First-principles data

Q: What does HSE06 hybrid DFT give for rutile SnO2 (P42/mnm) (+0.8% uniaxial strain along [110])?
A: The mean strain normal to the load axis is -0.103 %.

Task: estimate the PET-OMAD-S (machine-learned potential) result for Li<sub>3</sub>AlP<sub>2</sub> (Ibam) (remark: without LO-TO splitting).
Answer: top zone-centre optical mode 515 cm⁻¹

Q: What does r2SCAN meta-GGA give for Zr<sub>8</sub>FeNiCo<sub>2</sub> (P422)?
A: The D<sub>calc</sub> is 7.210 g cm⁻³, the ⟨d<sub>NN</sub>⟩ is 2.693 Å, the unit-cell edge length a is 6.309 Å, the c is 5.567 Å, the Fe–neighbour distance averaged over the 10 closest atoms is 2.703 Å and the Ni–neighbour distance averaged over the 10 closest atoms is 2.752 Å.

Task: estimate the vdW-DF result for ScBiO<sub>4</sub> (P2/c) (remark: doubtful: it includes the strain energy of another functional's geometry).
Answer: E<sub>f</sub> -1.96 eV per atom